Ta3W2Mo3 in Immm, no. 71, +2.4% uniaxial strain along [010], other dimensions held | DFT (r2SCAN) | calculated electronic band gap: 0.00 eV
TaNbCo3Al3 in P4mm, no. 99 | DFT (r2SCAN) | calculated electronic band gap: 0.00 eV
Ir2Sn2SeS in Pc, no. 7, -2.4% biaxial strain in the (010) plane | SCAN+rVV10 | calculated electronic band gap: 0.72 eV
Ge3Sc2Se3Te3 in R3m, +2.4% biaxial strain in the (0001) plane | r2SCAN+rVV10 | calculated electronic band gap: 0.00 eV
BaCu2O2 in I41/amd, no. 141, +3% biaxial strain in the (110) plane | DFT (PBEsol) | calculated electronic band gap: 1.39 eV
Nb4W5 in I4/mmm, no. 139, +3.6% uniaxial strain along [110] | DFT (PBEsol) | calculated electronic band gap: 0.00 eV
Cu8SnGe in P422, no. 89, +1% uniaxial strain along [110] | hybrid DFT (HSE06) | calculated electronic band gap: 0.00 eV
CaGa2Se2Te2 in Cccm, +1.2% biaxial strain in the (001) plane | r2SCAN+rVV10 | calculated electronic band gap: 1.25 eV